DFT results

PBE gives neutral antisite Zn on the Zr sublattice in C15 ZrZn2 (Fd-3m) (24-atom cell, Zn-rich) (remark: doubtful: it includes the strain energy of another functional's geometry) a defect formation energy of -0.4 eV.
r2SCAN gives MnRuO3 (R3c) (remark: doubtful) a mean density of states in a window of roughly ±0.4 eV centred on E_F of 0.405 states/eV per atom, a spin polarization P close to the Fermi level of 96.24 % and a maximum site-projected spin moment of 3.458 μ_B.
PBEsol gives ordered Hf0.5Ti0.5N(100) (P4/nmm) (6.3 Å film) a mean density of states in a window of roughly ±0.2 eV centred on E_F of 0.533 states/eV per atom.
r2SCAN gives Nb3CN2(010) (Amm2) (13.7 Å film) a mean density of states in a window of roughly ±0.2 eV centred on E_F of 0.405 states/eV per atom.
LAK gives Al3N2P(100) (Imm2) (10.0 Å film) an ionization potential (IP) of 5.7 eV.
PBEsol predicts that SrNi2Ge2(100) (I4/mmm) (4.1 Å film) has a work function Φ of 3.7 eV.
PBE predicts that the (111) surface of antifluorite Be2B (Fm-3m) (10.6 Å film) has a surface energy γ of 1.8 J m-2.
PBEsol gives W2MoCrN4(010) (Cm) (4.2 Å film) a work function Φ of 4.4 eV.
r²SCAN+D3(BJ) gives the (11-20) surface of Al5AsSb4 (R3m) (8.6 Å film) an electron affinity (EA) of 4.2 eV.
PBE0 gives a Hf dopant on a Zr site in ordered SnZr0.5Ti0.5O3 (R3m) (1 in 4) a calculated width of the largest electronic gap close to E_F of 3.923 eV and a calculated electronic gap between occupied and empty levels of 3.923 eV.
PET-OMAD-S (machine-learned potential) gives Al2NP (P3m1) a G_VRH of 45.12 GPa, a Hill Young's modulus E_H of 119.2 GPa, a second-order elastic constant C11 of 166.3 GPa, a second-order elastic constant C12 of 76.52 GPa, a second-order elastic constant C13 of 66.82 GPa and a second-order elastic constant C33 of 264.2 GPa.
PBE predicts that a neutral O-site vacancy (next to 2 Ti) in BaTiO3 (Pm) (30-atom cell) has a cell spin magnetic moment of 0.000 μ_B and a maximum site-projected spin moment of 0.000 μ_B.
PBE gives the (110) surface of NbP (I41md) (10.6 Å film) a work function Φ of 3.7 eV.
PBE gives Ge3CSi4O16 (C2) a mean atomic volume of 14 Å³/atom.
PBEsol gives ordered Zn0.25Cd0.75Te (P-43m) a formation energy per atom of -0.4 eV atom⁻¹.
PBE predicts that L12 PdPt3(111) (4.6 Å film) has a surface energy γ of 1.5 J m-2.
PBE predicts that a neutral S vacancy (next to 6 W) in ZrWCS (P-6m2) (32-atom cell) has a mean density of states in a window of roughly ±0.4 eV centred on E_F of 0.379 states/eV per atom.
PBEsol predicts that a neutral B vacancy (9-fold site) in ScRuB (P31m) (27-atom cell) has a mean density of states in a window of roughly ±0.4 eV centred on E_F of 0.551 states/eV per atom.
PBEsol gives a neutral H interstitial in hexagonal-diamond Ge (P63/mmc) (36-atom cell) a calculated electronic gap between occupied and empty levels of 0.000 eV.
PBEsol predicts that layered hexagonal AlN(11-20) (P6_3/mmc) (6.6 Å film) has an ionization potential (IP) of 5.0 eV. Experimentally, AlN (P63mc) has an ionisation energy of 9.5 eV (air-exposed epitaxial film, unchanged after sputter and anneal, synchrotron ARUPS).
LDA predicts that α-Li2O(111) (7.9 Å film) has an electron affinity (EA) of 1.0 eV.
PBEsol gives a (110) thin film of ZrSnS4 (about 8 Å thick ({100} on the underlying cubic axes), with Te for the outermost S) an ionization potential (IP) of 5.6 eV.
PBEsol+SOC predicts that LaAc (P4/mmm) (remark: doubtful: it includes the strain energy of another functional's geometry) has an alloy formation energy referenced to the Fm-3m phases of actinium and lanthanum of 2.507 meV per atom.
RPBE gives a 2D form of TaRhTe3S (remark: doubtful: it includes the strain energy of another functional's geometry) a formation energy per atom of -0.5 eV atom⁻¹.